Calculated properties

We ran optB88-vdW//rev-vdW-DF2 on the dissociation of C2H5* into C2H4* and H* on the Al-terminated θ-CuAl2(001) surface precovered with 10.9 O atoms/nm² (1.46 nm² cell) (remark: the same calculation in rev-vdW-DF2 missed its lab check on clean surfaces' barriers; the layer has a lower arrangement that the search missed; the surface itself rearranges; may include a further rebuilding of the surface) and found that its energy of the transition state less that on the clean surface, both relative to the gas is -0.39 eV.
When Pt3In7 (#229) (r2SCAN structure) is calculated with PBEsol + Boltzmann transport with a constant mean free path (remark: the same calculation in r2SCAN missed its lab check; the mean Hall coefficient's sign depends on the scattering that is assumed), the ordinary weak-field Hall coefficient at 295 K (negative if electron-like) is 2.72 ×10⁻¹⁰ m³/C.
We ran DD-PBE0 on r²SCAN+rVV10 geometries on rutile TiO2 with 2 Al_Ti and 1 V_O per 16-f.u. cell (lowest arrangement found, (110) film clamped to the lattice of SnO2, space group P1) (remark: not checked against measurements; the rutile cell can't hold a distortion that may lower it; for one orientation of the dopants) and found that its theoretical band gap is 3.64 eV.
When the reaction O-H* + Mo(NtBu)2(NMe2)2 → O-Mo(NtBu)(NHtBu)(NMe2)2* (Mo(NtBu)2(NMe2)2 = bis(tert-butylimido)bis(dimethylamido)molybdenum) on β-Si3N4(0001) with 6.0 OH and 6.0 NH per nm² (1.50 nm² cell) is calculated with optB88-vdW//r²SCAN+rVV10 (remark: not checked against measurements; the slab has a lower form), the reaction energy (from the separated reactants to the adsorbed products) is -1.41 eV.
We ran a collision-limit estimate on CCSD(T)//PBE0-D3(BJ) on the gas-phase reaction InMe2(CH2SiMe3) → InMe2 + CH2SiMe3 (remark: not checked against measurements) and found that its log10 of an upper bound on the high-pressure rate constant in s⁻¹ (200 °C) is -10.6, its log10 of an upper bound on the high-pressure rate constant in s⁻¹ (300 °C) is -5.2 and its log10 of an upper bound on the high-pressure rate constant in s⁻¹ (400 °C) is -1.5.
When the band of the Si-H stretch of SiH bonded to Ge and two Si (one mode per cell) at the reacting site before the step Cl* + H* → HCl(g) (at two bonded surface atoms (Ge-Cl and Ge-H)) on otherwise H-terminated Si(110) (1.3 nm² cell) is calculated with rev-vdW-DF2, the mean length of the stretching bonds is 1.505 Å.
We ran RPBE//r²SCAN+rVV10 on the removal of one surface atom as CuCl(g) on Cu(100) surface carrying 1.0 adsorbed chlorine atoms per nm², with no termination before adsorption (1.01 nm² cell) (remark: not checked against measurements; an upper bound) and found that its removal energy (at the easiest site found, with any ligands taken from the surface) is 2.84 eV.
When the aqueous reaction HF + H10O7Si5 (SMILES O[Si]1(O)O[SiH2]O[SiH2]O[SiH2]O[SiH2]O1) → SiF(OH)2(OSiH2OSiH2OSiH2OSiH2OH) (undissociated molecules at 1 mol/L in pure water, no explicit solvent) is calculated with ωB97M-V/SMD//B3LYP-D4 (remark: checked against only a few measurements; the continuum hydrates HF too weakly), the Gibbs energy of reaction at 25 °C is -9.8 kJ/mol and the electronic energy of reaction is -48.4 kJ/mol.
When Zr on Hf's site in monoclinic HfO2 (P21/c) (in its lowest form at each charge) is calculated with DD-r²SCAN (remark: the supercell may bias an open shell's anisotropy; not checked against measurements), the slope of the formation energy with tensile biaxial strain in the (001) plane (charge -1, Fermi level at the valence band top) is -70 meV/% and the slope of the formation energy with tensile strain under uniaxial stress along [100] (charge -1, Fermi level at the valence band top) is -81 meV/%.
We ran ωB97M-V//ωB97X-D3(BJ) on gaseous Si(allyl)(OMe)3 (name: (allyl)trimethoxysilane) (remark: not checked against measurements) and found that its vertical ionization energy is 9.09 eV and its adiabatic ionization energy (the cation is rearranged) is 8.26 eV.
When cubic (zinc blende) GaN with 8.33% cation substitution by Zn and 8.33% anion substitution by O (stress-free, one quasi-random Ga44Zn4N44O4 cell) is calculated with r²SCAN+rVV10, the effective coordination number of Ga is 4.0, the mean bond length of Ga is 1.940 Å, the effective coordination number of Zn is 3.9, the mean bond length of Zn is 2.006 Å, the effective coordination number of O is 3.8 and the mean bond length of O is 1.992 Å.
When a Si dopant on an O site (Si_{O}) in bixbyite indium sesquioxide (#206) is calculated with r2SCAN, the distance from the Si atom to its nearest neighbour, O (charge +6) is 1.63 Å, the displacement of the Si atom from the lattice site (charge +6) is 1.96 Å, the distance from the Si atom to its nearest neighbour, O (charge +4) is 1.62 Å and the displacement of the Si atom from the lattice site (charge +4) is 2.66 Å.